DFT-r2SCAN predicts that MgCu2GeTe4 (space group I-42m, no. 121) has a lattice constant a of 6.168 Å and a lattice constant c of 11.96 Å.
DFT-HSE06 gives a neutral Au interstitial in YAu2Si2 (space group I4/mmm) (25-atom cell, from the pure elements) (remark: doubtful: it includes the strain energy of another functional's geometry) a formation energy of 2.5 eV.
DFT-r2SCAN predicts that a (010)-oriented surface of NbW2Mo3 (space group Cmmm, no. 65) (9.5 Å slab) has a surface energy of 4.2 J/m².
HSE12s gives a neutral Se vacancy (V_Se) (site 4 of 7) in Sn2Ge6Se7Te (space group Pm, no. 6) (periodic cell with 32 atoms) a calculated widest gap near the Fermi level of 0.416 eV and a calculated gap between filled and empty levels of 0.416 eV.